millerite (NiS), (02-21) face, outermost layer Ni, subsurface 2 S; DFT (r2SCAN); work function Φ: 5.36 eV